First-principles data

Sn3Ge3S3Te2Se (Cm) / WC (remark: doubtful: it includes the strain energy of another functional's geometry) / SnGeSTe–SnGeSSe mixing energy (R3m endmembers as reference): 1.598 meV/atom